First-principles data

amorphous InGaZnO₄ with a low mass density of 4.75 g cm⁻³, O atom (bonded to 2 In and 1 Zn; 3.23 Å from the defect) at an O vacancy (charge +2; the missing O was bonded to 3 In; nearest metals In at 2.3 Å, In at 2.5 Å, In at 2.7 Å, Ga at 3.2 Å and Ga at 3.6 Å)
functional: LAK on r2SCAN geometries
remark: such values missed their lab check; a learned potential made the glass
¹⁷O quadrupole coupling C_Q (eQV_zz/h): 5.25 MHz